First-principles data

r2SCAN run on monoclinic K₃Ag₂Zr₄F₂₃ in P2₁/c finished: Ag atomic magnetic moment μ(Ag) = 0.59 Bohr magnetons
r2SCAN run on monoclinic ScZr₂ in C2/c finished: V_zz at the Sc nucleus = 2.29 ×10²¹ V/m², EFG asymmetry parameter η at the Sc site = 0.19, magnitude of the Sc quadrupole coupling constant = 12.2 MHz, highest zero-field quadrupole resonance frequency of the Sc nuclei = 2.60 MHz, V_zz at the Zr nucleus = 5.07 ×10²¹ V/m², EFG asymmetry parameter η at the Zr site = 0.12